Cs4RbKBi2 (space group P-6); PBEsol; ΔEf -0.39 eV/atom